First-principles data

Calculations on adsorbed SiI2OCH(CH3)2 on Si-terminated C54-TiSi2(111) with rev-vdW-DF2 (remark: this method missed its lab check) yield an E_f vs. CH4(g), H2O(g), SiH4(g), HI(g) and H2(g) of -1.60 eV.
Calculations on Pd2Be (I4/mmm) with RPBE + Boltzmann transport (remark: the same calculation in r2SCAN missed its lab check) yield a phonon-limited electrical resistivity along a at 373 K of 4.27 micro-ohm cm, an electron-phonon resistivity at 373 K along [001] of 6.99 micro-ohm cm and a direction-averaged phonon-limited resistivity at 373 K of 4.91 micro-ohm cm.
Calculations on substitutional Ti at a site 3.0 Å below the Ru(10-10) surface with BEEF-vdW on rescaled rev-vdW-DF2 geometries (remark: the same calculation in rev-vdW-DF2 missed its lab check on pure metals) yield a reaction energy ΔE for host + Ti(s) → Ti-substituted host + Ru(s) of -1.34 eV and an energy of the impurity at this site relative to the same kind of site 4.6 Å deep (negative means more stable here) of -0.24 eV.
With DFT-r2SCAN, we obtain for an In atom (bonded to 5 O; 3.52 Å from the defect) at an O vacancy (charge 0; the missing O was bonded to 1 In and 3 Zn; nearest metals Zn at 1.7 Å, Zn at 1.9 Å, In at 2.0 Å, Zn at 2.5 Å and Ga at 3.5 Å) in non-crystalline InGaZnO4 (remark: not checked against measurements; a learned potential made the glass; it may ionize in a larger cell; with the core hole its sign may differ) a ΔE_B(In 1s, initial state) with respect to the pristine-film In average of 0.08 eV and an In 1s BE shift (initial state only, same atom, defective minus pristine) of 0.14 eV.